Relaxed structures from a DFT study of these cases:
- an O vacancy with added SH near the interface of amorphous SiO2 on amorphous InGaZnO4
- an O vacancy near the interface of amorphous SiO2 on amorphous InGaZnO4

They can include metastable forms and reference structures, such as a clean host or a free molecule. Learned potentials proposed many of the starting structures, and made any amorphous part.

A periodic cell (Ga20HIn20O149SSi35Zn20, charge +4, net moment 1 μB), relaxed in r2SCAN:
246
Lattice="11 0 0 0 11 0 0 0 26.3236" pbc="T T T"
O 6.798 4.513 0.002
Si 9.349 10.148 0.09
O 7.671 10.076 0.171
O 4.577 10.295 0.379
O 6.689 1.889 0.513
Zn 0.448 5.752 0.521
O 9.874 0.595 0.647
O 1.562 7.419 0.55
Zn 8.702 2.169 0.706
O 1.932 2.465 0.725
O 4.564 3.702 0.68
O 1.789 10.347 0.721
Ga 6.251 0.143 0.779
In 5.414 5.799 0.956
O 9.559 5.987 1.065
O 10.007 9.028 1.08
O 6.751 7.441 1.15
In 0.81 0.941 1.66
Ga 0.846 8.75 1.829
Zn 2.864 3.775 1.926
In 8.708 7.586 1.989
O 1.004 4.792 2.221
O 9.011 3.193 2.286
Zn 4.434 9.636 2.468
O 6.089 10.938 2.574
O 4.297 5.554 2.673
O 2.493 8.655 2.795
Ga 10.605 3.746 2.939
O 3.382 0.181 3.142
O 10.76 7.611 3.127
O 0.506 10.385 3.136
O 6.056 3.025 3.208
O 0.461 2.154 3.37
Zn 3.509 7.15 3.452
O 3.349 3.065 3.641
Zn 7.851 2.612 3.684
In 4.902 1.415 3.753
Ga 5.429 4.623 3.825
Zn 0.659 6.042 3.815
O 8.097 8.65 3.76
O 4.984 8.373 3.916
O 6.978 5.72 4.006
Ga 2.16 10.146 4.027
Zn 7.275 10.407 4.049
O 8.501 0.888 4.418
O 10.234 4.702 4.553
Zn 6.602 7.534 4.565
In 10.639 0.714 4.72
O 2.308 6.364 4.796
In 9.883 8.36 4.91
Ga 2.542 2.387 5.096
O 5.715 10.963 5.291
O 1.814 0.743 5.402
O 4.8 4.867 5.564
In 8.21 5.18 5.608
O 2.647 9.212 5.577
O 7.299 3.223 5.683
Zn 4.704 9.186 5.729
O 10.799 9.928 5.841
O 4.327 2.169 5.903
Ga 3.05 5.178 6.013
O 0.157 7.086 6.158
O 8.544 7.246 6.2
O 10.226 2.019 6.349
O 1.914 3.712 6.314
Zn 10.867 3.857 6.272
Ga 1.86 7.727 6.35
In 8.111 1.391 6.517
O 5.996 7.909 6.606
Ga 5.589 3.548 6.748
Ga 4.93 0.705 6.875
O 8.218 10.306 6.936
O 9.465 4.889 7.35
O 3.061 6.535 7.285
In 2.028 10.685 7.26
Ga 7.525 8.643 7.461
O 4.216 10.162 7.532
O 6.679 4.954 7.609
Ga 10.047 6.734 7.624
O 6.226 1.709 7.692
Zn 5.222 6.472 7.727
Zn 10.023 9.937 7.672
O 4.161 4.067 8.047
O 1.571 8.739 8.051
O 2.894 1.354 8.317
Zn 10.533 1.827 8.351
Ga 2.531 3.141 8.352
O 0.336 0.099 8.483
O 8.596 2.236 8.512
O 9.213 8.204 8.489
Ga 8.068 4.08 8.576
O 0.707 3.35 8.76
O 0.397 6.2 8.889
O 6.819 9.237 9.149
In 2.232 7.167 9.246
O 4.356 7.409 9.399
Ga 6.82 1.383 9.508
In 4.817 9.656 9.546
Ga 10.967 4.663 9.804
O 6.735 3.33 9.913
Zn 4.93 3.796 9.871
O 9.1 4.768 10.021
Zn 0.929 9.705 9.954
O 5.21 0.659 10.098
O 3.158 3.219 10.329
In 3.122 1.105 10.535
O 6.891 6.69 10.47
In 8.419 8.876 10.477
O 2.901 10.025 10.502
O 10.143 10.075 10.617
O 7.957 0.842 10.941
Ga 5.233 7.054 10.997
O 1.47 7.991 11.042
Ga 8.215 5.812 11.308
Ga 10.346 0.727 11.407
O 10.011 2.569 11.425
O 0.826 4.952 11.45
O 1.194 1.068 11.525
In 7.968 2.838 11.608
O 4.322 5.445 11.584
O 9.307 7.22 11.677
Zn 2.608 4.257 11.844
O 4.84 8.614 11.897
In 0.327 6.899 12.431
O 7.525 9.311 12.393
O 5.963 2.552 12.513
In 2.802 9.059 12.537
O 7.844 4.636 12.642
Zn 10.8 3.774 12.732
O 3.664 0.95 12.75
Zn 7.892 0.198 12.885
O 9.9 0.024 13.179
S 4.928 5.587 13.165
Si 5.101 1.437 13.317
O 2.252 7.147 13.382
Ga 5.848 9.21 13.41
O 2.518 3.339 13.547
Zn 8.588 8.03 13.453
O 6.031 0.135 13.585
In 1.651 1.325 13.551
O 10.421 5.433 13.71
O 10.461 8.392 13.713
O 1.354 10.235 13.746
O 8.196 2.055 14.007
Si 10.766 9.929 14.054
O 10.927 2.463 14.197
In 6.783 3.692 14.262
H 2.337 7.036 14.337
O 6.85 7.918 14.426
O 4.165 9.273 14.392
O 4.81 2.473 14.677
Si 3.349 3.256 14.949
Si 9.498 2.402 14.97
O 6.274 5.383 15.23
Si 9.821 5.37 15.211
O 9.031 3.937 15.387
O 8.694 6.524 15.443
O 3.384 4.733 15.598
Si 7.062 6.752 15.56
O 10.33 10.119 15.593
O 2.509 2.103 15.796
Si 4.136 9.719 15.973
O 0.056 5.431 16.219
O 9.614 1.52 16.294
O 2.81 10.6 16.318
O 5.442 10.621 16.253
O 7.932 10.602 16.699
Si 9.503 10.947 16.701
O 6.594 7.276 17.001
O 4.221 8.467 16.974
Si 2.61 1.019 17.083
Si 3.569 4.876 17.238
Si 6.535 0.086 17.345
O 4.566 3.631 17.433
O 6.388 1.706 17.52
O 2.062 4.744 17.809
Si 0.543 5.337 17.755
Si 5.2 7.481 17.815
O 1.255 1.124 17.915
O 4.33 6.127 17.861
O 3.851 1.289 18.074
O 10.135 10.645 18.139
Si 5.076 2.346 18.241
O 0.536 6.86 18.293
O 10.533 4.394 18.58
O 6.312 10.48 18.818
Si 0.094 0.658 18.963
O 5.649 8.015 19.275
O 10.155 1.906 19.357
O 2.544 7.968 19.646
O 5.381 2.807 19.746
Si 1.071 7.294 19.749
Si 10.325 3.422 19.865
Si 5.743 9.504 19.967
O 0.715 10.93 20.246
O 3.122 4.027 20.423
O 4.216 9.835 20.394
O 0.083 8.363 20.452
O 1.211 5.948 20.624
O 9.032 3.899 20.725
O 0.649 3.427 20.785
Si 4.655 3.751 20.844
Si 3.261 8.654 20.941
O 5.337 5.218 20.993
Si 1.756 4.526 21.136
O 6.588 9.647 21.329
Si 0.621 9.674 21.262
O 4.048 7.502 21.769
O 2.098 9.323 21.842
O 4.729 2.975 22.25
Si 5.066 6.314 22.163
Si 8.709 3.887 22.31
O 6.498 6.966 22.497
O 10.67 10.013 22.498
O 7.353 3.071 22.628
O 1.985 4.676 22.718
O 5.939 0.788 22.849
Si 6.621 10.323 22.825
O 8.569 5.398 22.946
O 8.93 8.074 22.93
Si 5.963 2.37 23.1
O 10.014 3.294 23.055
O 8.191 10.608 23.116
Si 7.916 6.858 23.23
Si 9.398 9.581 23.358
O 4.437 5.509 23.453
Si 2.956 5.009 23.946
O 5.966 9.399 23.972
Si 10.495 3.36 24.596
O 5.661 2.729 24.65
O 0.684 2.275 24.786
O 2.381 6.29 24.774
O 2.936 3.652 24.856
O 7.653 6.867 24.85
O 9.79 9.709 24.93
O 2.855 9.045 25.134
O 2.945 0.881 25.216
O 10.844 4.862 25.165
Si 2.178 2.331 25.429
O 9.099 3.098 25.428
In 6.273 8.358 25.65
In 8.677 5.213 25.726
Si 2.774 7.526 25.744
Si 3.037 10.433 25.981
Si 5.856 3.168 26.181
O 4.337 7.27 26.233

A periodic cell (Ga20HIn20O149SSi35Zn20, charge +3, net moment 2 μB), relaxed in r2SCAN:
246
Lattice="11 0 0 0 11 0 0 0 26.3236" pbc="T T T"
O 6.851 4.559 0.004
O 7.625 10.01 0.148
Si 9.327 10.129 0.066
O 4.629 10.309 0.325
O 9.781 0.574 0.502
O 6.733 1.926 0.525
O 1.548 7.484 0.542
Zn 0.464 5.8 0.565
Zn 8.836 2.162 0.681
O 4.626 3.776 0.651
Ga 6.289 0.177 0.754
O 2.052 2.564 0.753
O 1.93 10.433 0.814
In 5.428 5.835 0.943
O 9.578 6.006 1.078
O 10.009 9.047 1.105
O 6.755 7.448 1.161
Ga 0.851 8.848 1.841
Zn 2.985 3.963 1.929
In 8.728 7.597 2.002
In 1.761 1.077 2.175
O 9.128 3.186 2.282
O 1.06 4.825 2.262
Zn 4.472 9.559 2.448
O 6.059 10.917 2.532
O 4.297 5.524 2.687
O 2.5 8.57 2.837
Ga 10.697 3.731 2.977
O 3.405 0.044 3.245
O 6.049 3.006 3.213
O 10.8 7.627 3.162
O 0.624 10.437 3.158
O 3.205 2.666 3.376
O 0.608 2.234 3.64
Zn 7.873 2.586 3.574
Zn 3.553 7.122 3.615
Ga 5.535 4.649 3.8
O 8.134 8.631 3.764
In 4.959 1.351 3.869
Zn 0.719 6.069 3.871
Zn 7.325 10.383 3.933
O 7.022 5.764 3.978
O 5.005 8.404 3.985
Ga 2.165 9.961 4.15
O 8.541 0.882 4.295
O 10.249 4.708 4.565
Zn 6.639 7.564 4.634
In 10.618 0.656 4.732
O 2.358 6.264 4.908
In 9.903 8.306 4.949
Ga 2.385 2.345 4.992
O 5.993 0.068 5.284
O 1.819 0.637 5.427
O 4.782 4.797 5.482
In 8.291 5.16 5.536
O 7.292 3.25 5.663
O 2.703 9.079 5.669
O 4.21 2.139 5.805
Zn 4.872 9.421 5.768
O 10.871 9.862 5.856
O 1.812 3.647 6.243
Ga 3.089 5.039 6.178
O 0.178 7.034 6.21
O 8.554 7.2 6.183
O 10.074 1.947 6.34
Zn 10.799 3.758 6.277
In 7.858 1.266 6.375
Ga 1.908 7.601 6.451
O 6.048 7.989 6.604
Ga 5.604 3.566 6.684
O 8.299 10.265 6.871
In 1.956 10.534 7.242
Ga 4.471 1.032 7.279
O 9.405 4.854 7.369
O 3.12 6.461 7.382
Ga 7.563 8.668 7.482
O 4.217 10.242 7.496
O 6.548 4.986 7.646
O 6.064 1.847 7.659
Ga 10.071 6.676 7.671
Zn 10.039 9.9 7.68
Zn 5.256 6.62 7.766
O 3.971 3.982 7.88
O 2.849 1.325 8.248
O 1.585 8.629 8.155
Zn 10.356 1.74 8.298
Ga 2.386 3.1 8.413
O 0.327 0.082 8.483
O 8.426 2.204 8.485
O 9.216 8.162 8.496
Ga 7.969 4.089 8.556
O 0.568 3.267 8.751
O 0.41 6.127 8.933
O 6.892 9.375 9.13
O 4.452 7.664 9.303
In 2.339 7.02 9.373
Ga 6.771 1.483 9.474
In 4.845 9.699 9.53
Zn 4.79 4.064 9.732
Ga 10.902 4.602 9.838
O 6.595 3.406 9.91
Zn 0.911 9.632 9.945
O 5.146 0.716 9.977
O 9.015 4.748 10.026
O 3.079 3.139 10.287
O 6.781 6.724 10.494
In 8.398 8.907 10.49
O 2.862 10.057 10.509
In 3.095 1.102 10.613
O 3.752 5.627 10.585
O 10.124 10.094 10.613
O 7.864 0.905 10.955
Ga 5.068 6.995 10.995
O 1.463 7.984 11.083
Ga 8.123 5.842 11.282
Ga 10.323 0.741 11.412
O 9.962 2.58 11.432
O 0.794 4.916 11.464
O 1.153 1.085 11.561
In 7.913 2.906 11.564
O 9.26 7.22 11.658
Zn 2.7 4.359 11.809
O 4.804 8.66 11.865
In 0.291 6.872 12.411
O 7.518 9.355 12.414
In 2.78 9.083 12.522
O 5.914 2.597 12.552
O 7.786 4.676 12.641
Zn 10.827 3.753 12.743
O 3.637 0.947 12.78
Zn 7.859 0.256 12.882
S 4.534 5.699 13.017
O 9.874 0.028 13.183
Si 5.064 1.464 13.348
O 2.255 7.134 13.408
Zn 8.549 8.017 13.436
Ga 5.817 9.226 13.364
O 2.452 3.33 13.527
O 5.997 0.159 13.591
In 1.605 1.32 13.574
O 10.397 5.432 13.713
O 10.431 8.382 13.699
O 1.323 10.224 13.757
O 8.158 2.068 14.029
Si 10.731 9.921 14.046
O 10.888 2.464 14.217
In 6.758 3.72 14.249
O 6.764 7.842 14.331
H 2.33 7.022 14.365
O 4.139 9.282 14.382
O 4.742 2.496 14.693
Si 3.273 3.266 14.934
Si 9.459 2.413 14.983
Si 9.781 5.385 15.204
O 6.221 5.337 15.281
O 9.005 3.949 15.405
O 8.634 6.529 15.405
Si 6.993 6.729 15.514
O 3.328 4.742 15.586
O 10.297 10.111 15.59
O 2.442 2.13 15.813
Si 4.103 9.739 15.954
O 0.005 5.472 16.227
O 5.413 10.632 16.243
O 9.589 1.524 16.305
O 2.781 10.629 16.294
O 7.902 10.61 16.687
Si 9.476 10.949 16.695
O 6.542 7.322 16.936
O 4.164 8.498 16.973
Si 2.575 1.034 17.081
Si 3.536 4.896 17.221
Si 6.507 0.106 17.326
O 4.526 3.655 17.441
O 6.357 1.726 17.491
O 2.032 4.775 17.804
Si 0.508 5.356 17.755
O 4.3 6.152 17.831
Si 5.165 7.51 17.782
O 1.231 1.113 17.932
O 3.824 1.303 18.063
O 10.101 10.647 18.139
Si 5.049 2.362 18.225
O 0.494 6.873 18.308
O 10.516 4.393 18.579
O 6.29 10.512 18.804
Si 0.061 0.652 18.971
O 5.637 8.039 19.238
O 10.134 1.909 19.367
O 2.52 7.984 19.634
O 5.372 2.802 19.732
Si 1.055 7.296 19.757
Si 10.323 3.426 19.869
Si 5.729 9.522 19.945
O 0.673 10.921 20.256
O 3.121 4.007 20.442
O 4.2 9.847 20.372
O 0.07 8.353 20.479
O 1.22 5.943 20.614
O 9.045 3.915 20.741
O 0.655 3.424 20.775
Si 4.662 3.745 20.843
Si 3.25 8.665 20.924
O 5.327 5.222 20.965
Si 1.757 4.524 21.144
Si 0.606 9.669 21.282
O 6.578 9.666 21.302
O 4.046 7.508 21.733
O 2.096 9.333 21.835
Si 5.06 6.319 22.135
O 4.774 2.978 22.249
Si 8.738 3.884 22.331
O 6.497 6.957 22.456
O 10.671 9.997 22.529
O 7.402 3.029 22.624
O 1.977 4.699 22.724
Si 6.616 10.31 22.815
O 5.949 0.782 22.871
O 8.924 8.043 22.852
O 8.549 5.385 22.971
Si 5.999 2.367 23.109
O 10.068 3.334 23.063
O 8.19 10.573 23.113
Si 7.901 6.856 23.214
O 4.432 5.526 23.428
Si 9.384 9.529 23.357
Si 2.957 5.04 23.95
O 5.947 9.358 23.924
Si 10.531 3.414 24.616
O 5.712 2.758 24.651
O 0.715 2.333 24.823
O 2.4 6.333 24.77
O 7.645 6.903 24.832
O 2.963 3.686 24.853
O 9.733 9.545 24.932
O 2.833 9.09 25.129
O 2.973 0.924 25.222
O 10.888 4.918 25.179
O 9.117 3.174 25.415
Si 2.206 2.371 25.46
In 8.711 5.269 25.718
Si 2.764 7.573 25.749
In 6.276 8.401 25.66
Si 3.077 10.47 25.974
Si 5.926 3.207 26.181
O 4.325 7.319 26.255

A periodic cell (Ga20HIn20O149SSi35Zn20, charge +1), relaxed in r2SCAN:
246
Lattice="11 0 0 0 11 0 0 0 26.3236" pbc="T T T"
O 6.867 4.538 0.015
O 7.655 9.978 0.136
Si 9.354 10.092 0.06
O 4.752 10.296 0.112
O 9.805 0.556 0.425
O 6.762 1.893 0.536
O 1.563 7.476 0.534
Zn 0.467 5.787 0.556
Ga 6.314 0.141 0.749
Zn 8.866 2.134 0.663
O 2.133 2.503 0.749
O 4.649 3.738 0.657
O 2.086 10.42 0.822
In 5.432 5.814 0.958
O 9.574 6.028 1.011
O 6.707 7.463 1.149
O 10.042 9.039 1.115
In 8.701 7.596 1.931
Ga 0.927 8.773 1.885
Zn 3.012 3.897 1.972
In 1.881 1.019 2.209
O 9.086 3.235 2.215
O 1.082 4.753 2.186
O 6.069 10.791 2.509
O 4.312 5.45 2.691
Zn 4.589 9.425 2.663
O 2.67 8.498 2.844
Ga 10.717 3.64 2.893
O 10.925 7.54 3.1
O 0.73 10.316 3.136
O 6.037 2.892 3.193
O 3.498 10.964 3.322
O 0.519 2.082 3.433
O 3.192 2.577 3.439
Zn 7.888 2.525 3.513
Zn 3.661 7.039 3.722
O 8.197 8.601 3.682
Ga 5.572 4.56 3.784
Zn 0.805 5.964 3.829
O 7.043 5.673 3.893
Zn 7.404 10.324 3.903
In 5.032 1.248 3.973
O 8.587 0.849 4.244
O 5.135 8.265 4.192
Ga 2.229 9.882 4.173
O 10.359 4.611 4.493
In 10.664 0.614 4.694
Zn 6.823 7.463 4.805
O 2.39 6.195 4.905
In 9.956 8.197 4.857
Ga 2.56 2.267 5.146
O 6.132 10.952 5.283
O 1.811 0.605 5.427
In 8.404 5.032 5.393
O 4.797 4.671 5.452
O 7.33 3.2 5.592
O 2.74 9.033 5.702
O 10.835 9.797 5.755
O 4.29 1.98 5.91
O 8.536 7.054 5.903
Zn 4.984 9.357 5.918
Ga 3.158 5.024 6.239
O 0.167 6.984 6.193
O 10.12 1.931 6.293
O 1.876 3.611 6.253
Zn 10.89 3.729 6.271
In 7.93 1.265 6.353
Ga 1.89 7.56 6.455
Ga 5.667 3.543 6.698
O 6.182 7.992 6.848
O 8.375 10.364 7.046
O 9.453 4.798 7.282
In 2.074 10.519 7.258
O 3.025 6.431 7.39
Ga 4.559 1.058 7.598
Zn 10.173 9.787 7.623
O 4.272 10.248 7.561
O 6.196 1.877 7.652
O 6.627 4.918 7.657
Ga 10.076 6.598 7.664
Ga 7.572 8.85 7.679
O 4.032 3.915 7.868
O 1.529 8.636 8.13
Zn 5.685 6.645 8.223
O 2.835 1.339 8.312
Zn 10.442 1.712 8.253
O 0.392 0.059 8.41
O 9.201 8.116 8.392
O 8.532 2.192 8.507
Ga 2.432 3.136 8.502
Ga 8.047 4.045 8.55
O 0.603 3.274 8.771
O 0.374 6.107 8.94
In 2.307 6.998 9.334
O 4.403 7.754 9.339
O 6.93 9.447 9.338
Ga 6.896 1.526 9.517
Zn 4.861 4.11 9.734
In 4.849 9.707 9.696
O 5.156 0.791 9.788
Ga 10.898 4.582 9.89
O 9.027 4.886 9.92
Zn 0.947 9.677 9.943
O 6.673 3.393 9.964
O 6.492 6.465 10.232
O 3.135 3.151 10.336
O 3.63 5.606 10.279
O 2.856 10.116 10.578
O 10.169 10.226 10.557
In 3.071 1.147 10.67
In 8.46 9.132 10.659
O 7.929 0.933 11.03
Ga 4.866 6.894 11.04
O 1.434 8.016 11.05
Ga 7.989 5.904 11.083
Ga 10.244 0.894 11.371
O 9.944 2.765 11.379
O 1.089 1.186 11.506
O 0.806 4.987 11.484
O 9.08 7.286 11.592
In 7.89 2.934 11.79
Zn 2.772 4.518 11.784
O 4.797 8.7 11.873
In 0.225 6.946 12.389
O 5.786 2.635 12.501
O 7.659 4.856 12.549
O 7.489 9.425 12.546
In 2.734 9.081 12.573
O 3.586 0.972 12.808
Zn 10.885 3.838 12.784
Zn 7.838 0.317 13.047
S 4.26 5.885 13.034
O 9.862 0.121 13.123
Si 5.004 1.519 13.392
Ga 5.77 9.241 13.409
In 1.512 1.369 13.526
Zn 8.455 7.941 13.477
O 5.935 0.216 13.628
O 2.34 3.356 13.56
O 10.291 8.492 13.552
O 10.317 5.519 13.686
O 1.828 7.524 13.701
O 1.265 10.299 13.736
In 6.003 4.378 13.763
O 8.163 2.144 13.877
H 2.475 6.882 14.02
Si 10.673 9.983 13.979
O 10.839 2.519 14.206
O 6.684 7.789 14.363
O 4.109 9.308 14.415
O 4.635 2.568 14.683
Si 9.363 2.506 14.916
Si 3.154 3.274 14.958
Si 9.758 5.438 15.202
O 9.044 4.012 15.432
O 8.659 6.636 15.442
O 6.362 5.286 15.51
O 10.22 10.139 15.527
O 3.289 4.736 15.626
Si 7.002 6.738 15.596
O 2.373 2.157 15.884
Si 4.047 9.762 15.979
O 9.473 1.558 16.217
O 0.015 5.54 16.206
O 2.719 10.638 16.334
O 5.336 10.691 16.253
O 7.837 10.616 16.637
Si 9.403 10.996 16.618
O 6.552 7.412 16.992
O 4.15 8.551 17.03
Si 2.53 1.049 17.113
Si 3.513 4.917 17.243
Si 6.464 0.122 17.31
O 6.327 1.73 17.532
O 4.485 3.683 17.536
Si 0.488 5.394 17.73
O 2.01 4.818 17.842
O 4.286 6.184 17.822
Si 5.152 7.539 17.8
O 1.193 1.133 17.98
O 3.787 1.31 18.092
O 10.026 10.704 18.073
Si 5.019 2.365 18.25
O 0.468 6.897 18.329
O 10.487 4.431 18.559
O 6.28 10.482 18.778
Si 10.978 0.672 18.949
O 5.598 8.027 19.286
O 10.069 1.941 19.359
O 2.51 8.021 19.635
O 5.361 2.759 19.773
Si 10.284 3.461 19.841
Si 1.061 7.298 19.763
Si 5.73 9.525 19.943
O 0.552 10.914 20.242
O 4.214 9.874 20.403
O 3.093 3.929 20.466
O 0.065 8.327 20.511
O 1.271 5.95 20.619
O 9.027 3.961 20.744
O 0.615 3.444 20.751
Si 4.642 3.716 20.858
O 5.258 5.218 20.941
Si 3.243 8.697 20.925
Si 1.743 4.506 21.141
Si 0.575 9.672 21.276
O 6.616 9.686 21.275
O 4.017 7.528 21.743
O 2.083 9.391 21.812
Si 5.025 6.32 22.113
O 4.786 2.984 22.281
Si 8.741 3.885 22.336
O 6.485 6.918 22.406
O 10.659 9.974 22.543
O 7.418 3.006 22.618
O 1.953 4.668 22.726
O 8.894 8.023 22.842
Si 6.629 10.297 22.8
O 5.957 0.769 22.873
O 10.082 3.334 23.047
O 8.529 5.37 23.014
Si 6.015 2.353 23.121
O 8.195 10.561 23.136
Si 7.859 6.848 23.22
O 4.406 5.529 23.409
Si 9.375 9.496 23.367
Si 2.939 5.03 23.944
O 5.96 9.295 23.853
Si 10.547 3.407 24.606
O 5.749 2.736 24.665
O 2.372 6.33 24.747
O 0.737 2.337 24.827
O 7.586 6.899 24.828
O 2.977 3.682 24.85
O 9.747 9.474 24.932
O 2.85 9.071 25.096
O 2.989 0.908 25.154
O 10.893 4.914 25.156
O 9.129 3.159 25.391
Si 2.237 2.349 25.456
In 8.702 5.256 25.676
Si 2.766 7.561 25.731
In 6.203 8.431 25.66
Si 3.155 10.46 25.922
Si 5.954 3.178 26.202
O 4.319 7.271 26.221

A periodic cell (Ga20HIn20O149SSi35Zn20, charge +2, net moment 1 μB), relaxed in r2SCAN:
246
Lattice="11 0 0 0 11 0 0 0 26.3236" pbc="T T T"
O 6.864 4.546 0.017
O 7.652 9.989 0.13
Si 9.352 10.107 0.056
O 4.72 10.292 0.161
O 9.804 0.56 0.465
O 6.75 1.903 0.526
O 1.557 7.473 0.537
Zn 8.858 2.142 0.645
O 4.64 3.751 0.648
Zn 0.459 5.79 0.553
Ga 6.307 0.148 0.739
O 2.097 2.51 0.741
O 2.044 10.408 0.818
In 5.432 5.823 0.955
O 9.566 6.02 1.024
O 10.036 9.036 1.101
O 6.705 7.476 1.155
Zn 3.011 3.909 1.936
In 8.699 7.603 1.931
Ga 0.913 8.79 1.864
In 1.856 1.023 2.189
O 9.127 3.198 2.23
O 1.087 4.768 2.199
O 6.064 10.816 2.508
Zn 4.565 9.444 2.61
O 4.311 5.465 2.692
O 2.642 8.508 2.841
Ga 10.736 3.653 2.915
O 10.91 7.561 3.107
O 0.705 10.341 3.138
O 6.052 2.918 3.199
O 3.475 10.973 3.302
O 3.214 2.591 3.394
O 0.59 2.131 3.529
Zn 7.89 2.518 3.496
Zn 3.645 7.052 3.705
O 8.184 8.603 3.697
Ga 5.561 4.577 3.79
Zn 0.804 5.992 3.825
In 5.013 1.269 3.927
O 7.039 5.686 3.912
Zn 7.373 10.325 3.907
O 8.571 0.845 4.25
O 5.12 8.286 4.156
Ga 2.216 9.887 4.165
O 10.352 4.63 4.507
In 10.649 0.614 4.694
Zn 6.804 7.471 4.791
O 2.388 6.211 4.922
In 9.947 8.212 4.865
Ga 2.486 2.28 5.058
O 6.087 10.977 5.284
O 1.813 0.596 5.423
In 8.393 5.042 5.4
O 4.792 4.701 5.465
O 7.309 3.207 5.628
O 2.715 9.026 5.7
O 4.248 2.026 5.848
O 10.826 9.809 5.781
O 8.538 7.069 5.949
Zn 4.951 9.345 5.877
Ga 3.142 5.024 6.234
O 0.157 7.001 6.202
In 7.9 1.264 6.345
O 10.105 1.929 6.293
O 1.872 3.597 6.257
Zn 10.876 3.727 6.268
Ga 1.882 7.553 6.472
Ga 5.647 3.552 6.702
O 6.146 7.975 6.822
O 8.335 10.355 7.028
In 2.018 10.51 7.244
O 9.442 4.8 7.292
Ga 4.508 1.03 7.427
O 2.961 6.387 7.44
O 4.252 10.225 7.539
Ga 7.546 8.828 7.646
Zn 10.125 9.812 7.629
O 6.126 1.84 7.655
O 6.619 4.924 7.654
Ga 10.047 6.617 7.65
O 4.024 3.934 7.891
Zn 5.7 6.622 8.205
O 1.544 8.634 8.154
O 2.842 1.315 8.279
Zn 10.401 1.711 8.251
O 0.358 0.059 8.432
Ga 2.409 3.105 8.431
O 9.176 8.129 8.415
O 8.484 2.171 8.482
Ga 8.033 4.027 8.519
O 0.585 3.266 8.742
O 0.346 6.127 8.95
O 6.886 9.414 9.306
In 2.291 6.993 9.373
O 4.394 7.681 9.352
Ga 6.816 1.475 9.485
In 4.804 9.686 9.635
Zn 4.821 4.053 9.768
O 5.132 0.738 9.9
O 6.633 3.366 9.918
Ga 10.89 4.579 9.851
O 9.013 4.816 9.929
Zn 0.933 9.653 9.932
O 6.544 6.479 10.23
O 3.086 3.143 10.299
O 3.667 5.604 10.529
In 8.44 9.106 10.611
O 2.84 10.088 10.573
O 10.173 10.18 10.601
In 3.074 1.126 10.65
O 7.899 0.894 10.981
Ga 8.021 5.884 11.093
Ga 4.962 6.944 11.066
O 1.418 8.002 11.058
Ga 10.282 0.849 11.383
O 9.947 2.698 11.354
O 1.111 1.178 11.536
O 0.769 4.962 11.472
In 7.896 2.91 11.634
O 9.094 7.277 11.589
Zn 2.68 4.398 11.808
O 4.779 8.663 11.89
In 0.214 6.936 12.392
O 5.799 2.577 12.453
O 7.758 4.779 12.527
O 7.472 9.411 12.502
In 2.716 9.083 12.576
Zn 10.777 3.839 12.748
O 3.568 0.956 12.811
Zn 7.807 0.326 12.973
S 4.515 5.678 12.993
O 9.815 0.137 13.147
Si 5 1.487 13.353
Ga 5.763 9.248 13.405
O 2.376 3.373 13.527
Zn 8.448 7.962 13.454
O 5.939 0.196 13.625
In 1.51 1.379 13.56
O 1.896 7.435 13.635
O 10.292 8.488 13.565
O 10.31 5.521 13.693
O 1.235 10.3 13.732
O 8.068 2.244 13.896
In 6.369 4.057 13.936
H 2.516 6.801 14.014
Si 10.644 9.988 13.989
O 10.796 2.535 14.186
O 6.664 7.804 14.338
O 4.09 9.306 14.404
O 4.678 2.558 14.658
Si 9.33 2.527 14.916
Si 3.206 3.299 14.926
Si 9.743 5.459 15.205
O 8.997 4.038 15.431
O 8.623 6.64 15.422
O 6.285 5.328 15.473
O 10.199 10.144 15.535
O 3.3 4.768 15.583
Si 6.971 6.764 15.578
O 2.392 2.162 15.811
Si 4.025 9.763 15.972
O 9.431 1.563 16.196
O 10.991 5.555 16.207
O 5.321 10.68 16.25
O 2.701 10.654 16.307
Si 9.379 0.002 16.623
O 7.816 10.613 16.645
O 6.517 7.431 16.971
O 4.109 8.547 17.018
Si 2.517 1.069 17.079
Si 3.509 4.93 17.214
Si 6.441 0.124 17.313
O 6.306 1.737 17.505
O 4.478 3.682 17.462
Si 0.486 5.407 17.728
O 2.004 4.814 17.798
O 4.282 6.183 17.819
Si 5.125 7.554 17.799
O 1.167 1.171 17.921
O 3.764 1.333 18.066
O 10.015 10.728 18.071
Si 5.002 2.382 18.225
O 0.486 6.912 18.314
O 10.486 4.447 18.557
O 6.252 10.508 18.787
Si 10.98 0.698 18.931
O 10.069 1.961 19.348
O 5.582 8.049 19.275
O 2.512 8.021 19.646
O 5.342 2.805 19.736
Si 10.283 3.479 19.842
Si 1.054 7.316 19.76
Si 5.711 9.541 19.951
O 0.581 10.937 20.209
O 3.087 3.975 20.447
O 4.197 9.887 20.413
O 0.054 8.358 20.483
O 1.236 5.966 20.619
O 0.615 3.454 20.747
O 9.023 3.981 20.737
Si 4.634 3.75 20.842
O 5.26 5.246 20.942
Si 3.23 8.707 20.94
Si 1.734 4.528 21.138
Si 0.565 9.7 21.254
O 6.599 9.693 21.282
O 4.01 7.545 21.761
O 2.061 9.401 21.815
Si 5.021 6.337 22.125
O 4.777 2.999 22.255
Si 8.731 3.903 22.329
O 6.478 6.942 22.425
O 10.629 10.017 22.503
O 7.406 3.027 22.606
O 1.951 4.682 22.721
O 8.894 8.045 22.847
Si 6.609 10.314 22.805
O 5.94 0.788 22.863
O 10.072 3.347 23.039
O 8.526 5.387 23.011
Si 6.003 2.372 23.104
O 8.173 10.578 23.144
Si 7.862 6.866 23.221
O 4.404 5.532 23.415
Si 9.368 9.527 23.357
Si 2.936 5.028 23.943
O 5.932 9.328 23.87
Si 10.536 3.41 24.596
O 5.738 2.757 24.651
O 0.72 2.333 24.813
O 2.966 3.673 24.842
O 2.37 6.319 24.759
O 7.594 6.915 24.833
O 9.759 9.52 24.919
O 2.842 9.067 25.099
O 2.974 0.902 25.168
O 10.885 4.913 25.159
Si 2.217 2.346 25.446
O 9.115 3.164 25.381
In 8.7 5.265 25.672
Si 2.762 7.557 25.734
In 6.205 8.432 25.655
Si 3.134 10.452 25.928
Si 5.944 3.19 26.188
O 4.316 7.279 26.227
